First-principles data

Formula, Symmetry, Method, Remark, Computed band gap [eV]
Cs₂(BF₄)Cl, "I4/mcm, tetragonal", r²SCAN, -, 5.3
LiFeP, "P4/nmm, tetragonal", HSE, -, 0.4
YbCr(BO3)2, R-3, r²SCAN+U, -, 0.3
BeCO₃, "Pna2₁, orthorhombic", PBE0, -, 8.8
NaH₂PO₄, "Fdd2, orthorhombic", evGW0, -, 10.0
CaBe₂(BO₃)₂, "P1̄, triclinic", r²SCAN+rVV10, -, 6.3
cubic RbNbO₃, -, r²SCAN, -, 1.9
ZrPtGe, Pnma, HSE, -, 0.0
TlHgF₂, "C2/m, monoclinic", HSE, -, 1.9
CsP₂N₃F₂, "P31m, trigonal", HSE, -, 6.4
K₂AuAsS₄, "P2₁/m, monoclinic", r²SCAN+rVV10, -, 1.1
Tb2Ir2Al, Immm, r²SCAN, 4f levels left out, 0.0